{"formula": "HF + Si2O2 ring reaction (H-terminated ring, F2Si site)", "xc": "MP2 (PySCF)", "activation energy [eV]": 0.486, "ΔE_rxn [eV]": -1.679}
{"formula": "H2(H3C)Si-OCF3 fragmentation with release of COF2", "xc": "OrbMol (a learned potential, on PBE0 structures)", "activation energy [eV]": 1.415, "ΔE_rxn [eV]": -0.007}
{"formula": "reaction between H3Si-OSiH3 and two molecules of HF", "xc": "OrbMol (a learned potential, on PBE0 structures)", "activation energy [eV]": 0.148, "ΔE_rxn [eV]": -0.204}
{"formula": "H(H3C)2Si-OCF3 fragmentation with release of COF2", "xc": "OrbMol (a learned potential, on PBE0 structures)", "activation energy [eV]": 1.435, "ΔE_rxn [eV]": 0.014}
{"formula": "(H3C)3Si-CF3 fragmentation with release of CF2", "xc": "MP2 (Psi4, basis: jun-cc-pV(Q+d)Z)", "activation energy [eV]": 1.707, "ΔE_rxn [eV]": 0.830}
{"formula": "(H3SiO)3Si-CF3 fragmentation with release of CF2", "xc": "MP2 (PySCF)", "activation energy [eV]": 1.500, "ΔE_rxn [eV]": 0.715}
{"formula": "H2(H3C)Si-OCF fragmentation with release of CO", "xc": "OrbMol (a learned potential, on PBE0 structures)", "activation energy [eV]": 0.612, "ΔE_rxn [eV]": -2.195}
{"formula": "H2(HO)Si-CF2CF3 fragmentation with release of C2F4", "xc": "OrbMol (a learned potential, on PBE0 structures)", "activation energy [eV]": 2.072, "ΔE_rxn [eV]": 0.060}
{"formula": "CF2 inserting at F2Si in an F-capped Si2O2 ring", "xc": "OrbMol (a learned potential, on PBE0 structures)", "activation energy [eV]": 0.160, "ΔE_rxn [eV]": -1.747}
{"formula": "the reaction of HF and CH3OH with F3Si-OH", "xc": "CCSD(T) at the basis limit", "activation energy [eV]": -0.267, "ΔE_rxn [eV]": -0.317}